HSE06, with r²SCAN's spin-orbit correction run on monoclinic Al2 Cl8 Sn1 [C2/c, monoclinic] finished: computed bandgap of the photodiode absorber = 4.85 eV
HSE06, with r²SCAN's spin-orbit correction run on orthorhombic Cu1 Se3 Th1 Tl1 [Cmcm, orthorhombic] finished: computed bandgap of the photodiode absorber = 2.41 eV
HSE06, with r²SCAN's spin-orbit correction run on cubic Cs1 O3 Pa1 [Pm-3m, cubic] finished: computed bandgap of the photodiode absorber = 4.11 eV
HSE06, with r²SCAN's spin-orbit correction run on hexagonal ordered Ba1.5Ca1.5SbN [P63/mmc, hexagonal] finished: computed bandgap of the photodiode absorber = 1.32 eV
HSE06, with r²SCAN's spin-orbit correction run on tetragonal Ag1 Al1 Hg2 Se4 [I-42m, tetragonal] finished: computed bandgap of the photodiode absorber = 0.90 eV
HSE06, with r²SCAN's spin-orbit correction run on monoclinic O5 Pb2 W1 [P21/c, monoclinic] finished: computed bandgap of the photodiode absorber = 3.72 eV
HSE06, with r²SCAN's spin-orbit correction run on monoclinic Cd2 Ge3 O8 [C2/m, monoclinic] finished: computed bandgap of the photodiode absorber = 3.60 eV
HSE06, with r²SCAN's spin-orbit correction run on kesterite Ag2ZnSnTe4, wavelength: 900, thickness: 500, diameter: 5, bias: 0, gap: HSE06, bands: semilocal finished: computed bandgap of the photodiode absorber = 0.70 eV